{"compound": "Fe3Ga2Si3", "space_group": "P-1, #2", "method": "HSE06", "calculated band gap [eV]": 0.33}
{"compound": "CaMgNiH4", "space_group": "P2_13, #198", "method": "HSE06", "calculated band gap [eV]": 2.86}